First-principles data

1. ZrNb$_4$ intermetallic [#12]: DFT (r2SCAN) average distance from the Zr site to its 14 nearest neighbors 3.119 Å
2. hafnium zirconium cobalt boride (HfZrCo$_2$B$_6$) [#12]: DFT (r2SCAN) average distance from the Zr site to its 14 nearest neighbors 2.520 Å